DFT results

CHGNet 0.3.0 (machine-learned potential) predicts that PdCoOSe [R3m] (-1.5% uniaxial strain along [0001]) has an energy relative to the unstrained cell of 1.584 meV/atom and a uniaxial stress, positive in tension of -2.274 GPa.

PET-OMAD-S+D3(BJ) (machine-learned potential) predicts that TiZrHf2O8 [Pmm2] (at 1.5 GPa) has a volume of 10 Å³ per atom.

GW (G0W0@PBE) gives AsGa2Al3N6 [Cm] (remark: doubtful: the cell's symmetry or starting geometry may have kept it from a lower structure) a theoretical smallest direct gap of 2.014 eV.

SevenNet-0 (machine-learned potential) predicts that MgAu4Sn [F-43m] (remark: without LO-TO splitting) has a highest zone-center phonon of 202 cm⁻¹.

DFT-PBE gives rhombohedral chromium sesquiselenide (+1.2% (0001) biaxial strain) (remark: doubtful) a density of states within about 0.2 eV of the Fermi level of 0.150 states/eV per atom and a spin polarisation near the Fermi level of 97.50 %.

CHGNet 0.3.0 (machine-learned potential) gives NbVN2 [P3m1] (at 6 GPa) (remark: doubtful: it relaxed to a cell whose proportions differ from the given one's by over 8%) a volume of 12 Å³ per atom.

PET-OMAD-S (machine-learned potential) predicts that GaInPSb [Pmm2] has a formation energy of -0.1 eV per atom.

DFT-PBEsol predicts that a 2D slab of BiSb3Te6 (remark: doubtful: it includes the strain energy of another functional's geometry) has a formation energy of -0.1 eV per atom.

HSEsol predicts that TiSnPb2O6 [P4mm] (-1.5% (001) biaxial strain) has a theoretical smallest direct gap of 3.074 eV.

PET-OMat-S (machine-learned potential) gives chromous bromide (CrBr2) [P-3m1] (at 3 GPa) (remark: doubtful: it includes the strain energy of another functional's geometry) an enthalpy relative to the C2/m structure of 23.89 meV/atom.

r²SCAN+rVV10 predicts that Al2NI [P-6m2] has a formation energy of -0.3 eV per atom.

DFT-PBE predicts that TiSi2N4 [Cc] has a volume of 11 Å³ per atom.